First-principles data

Crystal & Symmetry & Case & Method & Remark & Result \\
\hline
triclinic Ba$_{2}$GaHP$_{4}$O$_{14}$ & P$\bar{1}$ & free holes & HSE06 with spin–orbit coupling & - & highest power factor over relaxation time (300 K) 9.2 ×10¹⁰ W/(m K² s); highest power factor over relaxation time (600 K) 11 ×10¹⁰ W/(m K² s); highest power factor over relaxation time (900 K) 11 ×10¹⁰ W/(m K² s) \\
monoclinic Al$_{2}$GeBr$_{8}$ & C2/m & - & r2SCAN+rVV10 & - & mean phonon frequency (Al) 336 cm-1; mean phonon frequency (Ge) 108 cm-1; mean phonon frequency (Br) 100 cm-1 \\
tetragonal LaAuO & P4/nmm & mobile electrons & HSE06 with spin–orbit coupling & - & Seebeck coefficient at 900 K (doping 1e+18 per cm³) -151 μV/K; Seebeck coefficient at 900 K (doping 1e+19 per cm³) -194 μV/K; Seebeck coefficient at 900 K (doping 1e+20 per cm³) -203 μV/K; Seebeck coefficient at 900 K (doping 1e+21 per cm³) -45 μV/K \\
monoclinic AgCuFeF$_{6}$ & C2/c & - & r2SCAN+U and HSE06 & - & electronic permittivity 2.51; ionic permittivity 4.52; refractive index 1.58; birefringence 0.076; reflectance below the gap 0.051; electronic polarisability 9.92 Å³ per formula unit \\
triclinic C$_{12}$H$_{14}$N$_{4}$S$_{2}$ & P$\bar{1}$ & - & r2SCAN+rVV10 & - & vibrational free energy (50 K) 213 meV/atom; vibrational free energy (100 K) 211 meV/atom; vibrational free energy (200 K) 206 meV/atom; vibrational free energy (298 K) 197 meV/atom; vibrational free energy (600 K) 152 meV/atom; vibrational free energy (1000 K) 56 meV/atom \\
trigonal MgMnAsO$_{6}$ & P$\bar{3}$1c & at 300 K & r2SCAN+U & - & frequency below which heat is carried (50%) 100 cm-1; frequency below which heat is carried (90%) 197 cm-1 \\
monoclinic Li$_{2}$SnSe$_{3}$ & Cc & - & r2SCAN and r2SCAN+rVV10 & signs depend on the cell's orientation & Pockels coefficient (r51) 0.84 pm/V; Pockels coefficient (r23) 0.59 pm/V; Pockels coefficient (r31) -0.46 pm/V; Pockels coefficient (r62) 0.36 pm/V \\
trigonal CaMgCoF$_{6}$ & P$\bar{3}$1c & - & r2SCAN+U & - & energy above hull 26 meV/atom; density 3.43 g/cm³ \\
orthorhombic La$_{2}$PdCuGe$_{4}$ & Amm2 & - & r2SCAN & - & root mean square Fermi speed 0.51 ×10⁶ m/s; coupling weighted logarithmic mean phonon energy 12 meV; coupling weighted root mean square phonon energy 14 meV; lambda times mean square phonon energy 92 meV²; phonon energy below which half of lambda lies 11 meV; highest phonon energy 29 meV \\
C14 Laves phase ThTc$_{2}$ & - & - & r2SCAN & - & mean phonon frequency (Th) 90 cm-1; mean phonon frequency (Tc) 148 cm-1 \\
triclinic AgScCr$_{2}$O$_{8}$·2H$_{2}$O & P$\bar{1}$ & - & r2SCAN & - & static permittivity 11.3 \\
hexagonal perovskite RbMgH$_{3}$ & - & - & r2SCAN & - & rms displacement along one axis at 298 K (Rb) 0.115 Å; rms displacement along one axis at 298 K (Mg) 0.099 Å; rms displacement along one axis at 298 K (H) 0.162 Å \\
tetragonal Mn(AsF$_{6}$)$_{2}$ & I$\bar{4}$2d & - & r2SCAN+U and HSE06 & - & largest longitudinal e 0.00 C/m²; size of hydrostatic d 0.0 pC/N; largest thickness coupling k2 0.0 %; largest shear thickness coupling k2 0.1 %; largest clamped film e31f 0.03 C/m²; largest harvesting figure 0 GPa \\
monoclinic Ga$_{4}$SnO$_{8}$ & C2/m & mobile electrons & HSE06 with spin–orbit coupling & - & Seebeck coefficient at 600 K (doping 1e+18 per cm³) -423 μV/K; Seebeck coefficient at 600 K (doping 1e+19 per cm³) -231 μV/K; Seebeck coefficient at 600 K (doping 1e+20 per cm³) -79 μV/K \\
hexagonal Zr$_{2}$SbP & P6$_{3}$/mmc & - & r2SCAN & - & rms displacement at 298 K (Zr, c) 0.063 Å; rms displacement at 298 K (Zr, perpendicular to c) 0.069 Å; rms displacement at 298 K (Sb, c) 0.062 Å; rms displacement at 298 K (Sb, perpendicular to c) 0.071 Å; rms displacement at 298 K (P, c) 0.071 Å; rms displacement at 298 K (P, perpendicular to c) 0.065 Å \\
monoclinic CeZrF$_{7}$ & P2$_{1}$ & - & r2SCAN+U and HSE06 & - & electronic permittivity 2.16; ionic permittivity 6.31; refractive index 1.47; birefringence 0.008; reflectance below the gap 0.036; electronic polarisability 10.3 Å³ per formula unit \\